First-principles data

| Formula | Space group | Theory | Principal EFG component Vzz at the Rh site [×10²¹ V/m²] | Rh-site field-gradient asymmetry parameter | Principal EFG component Vzz at the Ti site [×10²¹ V/m²] | Ti-site field-gradient asymmetry parameter | abs(CQ) for Ti [MHz] | Highest ν_NQR(Ti) [MHz] |
|---|---|---|---|---|---|---|---|---|
| triclinic RhTiF6 | P-1, No. 2 | r2SCAN+U | -16.7 | 0.03 | -5.10 | 0.09 | 30.5 | 6.53 |